Task: estimate the MS1 result for monoclinic InGa₂BAsP₃ [Cm].
Answer: volume 19.8 Å³/atom

Task: estimate the MACE-MPA-0 (machine-learned potential) result for tetragonal ZrNi₆Al [P4/mmm] ((110)-plane biaxial strain: -3%).
Answer: volume 11.9 Å³/atom

Q: What does HSE03+SOC give for rhombohedral Sc₂SiTe [R-3m] ((10-10)-plane biaxial strain: +1%)?
A: The volume is 23.3 Å³/atom.

Q: What does PBEsol give for tetragonal VRhPtZn [I-4m2] (remark: doubtful: it relaxed to a cell whose proportions differ from the given one's by over 8%)?
A: The volume is 13.5 Å³/atom.